According to r2SCAN, HfO4V [I41md, no. 109] has a lattice constant a of 6.623 Å, a lattice constant c of 6.081 Å, a density of 7.307 g/cm³, a mean distance to the nearest neighbour of 1.938 Å and a mean distance from V to its 6 nearest neighbours of 1.949 Å.
According to HSE06, Pb5S2SeTe2 (010) [Imm2, no. 44] (t_film = 9.3 Å) has an electron affinity of 3.48 eV.
According to HSE12, Ni substituting for Fe in Y2FeIr4P3 [P-4m2] (1 in 4) has a density of states within about 0.4 eV of the Fermi level of 0.178 states/eV per atom, a spin polarisation near the Fermi level of 1.59 %, a net spin moment of the cell of 9.812 μB and a largest spin moment on one atom of 3.293 μB.
At the PBEsol level, AlNi3Ta2 [P63/mmc, no. 194] shows an elastic constant C33 of 400.8 GPa, an elastic constant C44 of 87.13 GPa, a Poisson's ratio (Hill average) of 0.289, a longitudinal speed of sound in a polycrystal of 5.515 km/s, a transverse speed of sound in a polycrystal of 3.006 km/s and an elastic Debye temperature of 424.1 K.
According to r2SCAN+D4, neutral Ga on the Se site (site 1 of 2) in AlGa3S2Se2 [P3m1, no. 156] (32-site supercell) (remark: doubtful: the moment doesn't fit the electron count, so bands are partly filled on this k-mesh) has a net spin moment of the cell of 0.555 μB and a largest spin moment on one atom of 0.125 μB.
At the r2SCAN level, a slab cut parallel to the (11-20) plane of IrRhSi2Zn4 (with a thickness of about 8 Å) shows a work function of 4.89 eV.
According to HSE06, the (10-11) face of potassium trifluorostannate(II) (KSnF3) [R-3, no. 148] (t_film = 16.0 Å) has a surface energy of 0.23 J/m².
At the LDA level, CaIr2Zn4 [I4/mmm, no. 139] (remark: doubtful: it includes the strain energy of another functional's geometry) shows an energy of formation of -0.31 eV per atom.
At the rev-vdW-DF2 level, AuTiZn2 (110) [F-43m, no. 216] (t_film = 11.0 Å) shows a density of states within about 0.2 eV of the Fermi level of 0.486 states/eV per atom.
According to HSE06+D3(BJ), Hf2SSe5Zr [Cm, no. 8] has a computed band gap of 1.21 eV.
According to AM05, a N substitutional on S (3-fold site) in Ba2Cu5LaS6 [C2/m, no. 12] (1-in-12 replacement) (remark: doubtful: it includes the strain energy of another functional's geometry) has a substitution energy of 2.50 eV.
At the r2SCAN+rVV10 level, CMn2ScSi2Y (010) [Cm, no. 8] (t_film = 7.4 Å) shows a work function of 3.96 eV.
At the HSE06 level, a neutral O vacancy (next to 5 Cd and 1 Zn) in Cd3ZnO4 [Cmmm] (32-atom cell, from the pure elements) (remark: doubtful: it includes the strain energy of another functional's geometry) shows a defect formation energy of 3.02 eV.
According to optB88-vdW, AuBaGa2Mg (010) [Imm2, no. 44] (t_film = 11.4 Å) (remark: doubtful: it includes the strain energy of another functional's geometry) has a surface energy of 0.89 J/m².
According to PBEsol, MgCdZn3Te5 [Imm2] has a transverse speed of sound in a polycrystal of 1.838 km/s and an elastic Debye temperature of 197.0 K.
At the PBEsol level, a Ti substitutional on Sc in Mg2O6ScTa [R3, no. 146] (1-in-4 replacement) shows a net spin moment of the cell of 1 μB and a largest spin moment on one atom of 0.570 μB.
At the r2SCAN+rVV10 level, a neutral Mg vacancy in MgZn2Te3 [Cmc21] (24-atom cell) (remark: doubtful: the moment doesn't fit the electron count, so bands are partly filled on this k-mesh) shows a computed widest gap near the Fermi level of 1.772 eV and a computed gap between filled and empty levels of 0.000 eV.
At the HSE06 level, a neutral Te vacancy (site 4 of 4) in Mo4SSe3Te4 [P1] (24-atom cell) shows a computed widest gap near the Fermi level of 0.765 eV and a computed gap between filled and empty levels of 0.765 eV.
At the r2SCAN level, AsNSr2Zn (010) [P21/m, no. 11] (t_film = 8.0 Å) shows a surface energy of 1.03 J/m².
At the r2SCAN+D3(BJ) level, a sheet of KSnFI2 [P21/m] (2 layers) shows a hole mass (harmonic mean over directions) of 0.845 m_e.
At the r2SCAN level, a slab cut parallel to the (010) plane of Al4AuBa2Pt (around 8 Å in thickness, indices relative to the ordered structure's axes) shows a density of states within about 0.2 eV of the Fermi level of 0.470 states/eV per atom.
According to PBEsol, N6NbTi2Zr3 [P3m1, no. 156] has a density of states within about 0.4 eV of the Fermi level of 0.383 states/eV per atom, a shear modulus (Hill average) of 167.4 GPa, a Young's modulus (Hill average) of 420.0 GPa, an elastic constant C11 of 486.3 GPa, an elastic constant C12 of 158.4 GPa and an elastic constant C13 of 203.6 GPa.
At the r2SCAN level, Bi substituting for Ge in Nb2Mn3Ge [P63/mmc] (16.7% Bi) shows a density of states within about 0.4 eV of the Fermi level of 0.837 states/eV per atom, a spin polarisation near the Fermi level of -3.93 %, a net spin moment of the cell of 29.38 μB and a largest spin moment on one atom of 2.399 μB.
At the PBEsol level, a slab cut parallel to the (11-20) plane of AuGaZr (t ≈ 9 Å, outermost Au atoms replaced with Cu) shows a mean distance to the nearest neighbour of 2.560 Å, a height between the outermost atoms of 6.675 Å and a distance from a replaced site to the nearest atom of the rest of the film of 2.386 Å.
At the r2SCAN level, neutral Nb on the Pd site (site 5 of 5) in AlNbPd14 [P4/mmm, no. 123] (32-site supercell) shows a density of states within about 0.4 eV of the Fermi level of 0.695 states/eV per atom.
According to r2SCAN, a Na substitutional on Ca in PbFCl-type calcium hydride chloride [P4/nmm, no. 129] (1-in-8 replacement) has a lattice constant a of 3.772 Å, a lattice constant c of 7.127 Å, a mean distance from the doped site to its 4 nearest neighbours of 2.451 Å and a change in volume per atom of 1.254 %.
According to HSE06, Fe5Ni [P-1] has a density of states within about 0.4 eV of the Fermi level of 0.321 states/eV per atom, a spin polarisation near the Fermi level of -28.72 % and a largest spin moment on one atom of 3.125 μB.
According to r2SCAN, AlCuMg2 [P4mm, no. 99] has a lattice constant a of 2.999 Å and a lattice constant c of 7.651 Å.
According to HSE06+D3(BJ), Zr2TaSe5Te [Cm] has an energy of formation of -1.21 eV per atom.
According to vdW-DF3-opt1, BeSe4Zn3 [R3m, no. 160] (remark: doubtful: it includes the strain energy of another functional's geometry) has an energy of formation of -0.68 eV per atom.
At the rVV10 level, Ni2S3Se [P-3m1, no. 164] shows an energy of formation of -0.35 eV per atom.
At the PBEsol+D3(BJ) level, CsSe2TeTl [C2/m, no. 12] (remark: doubtful: it includes the strain energy of another functional's geometry) shows an energy of formation of -0.54 eV per atom.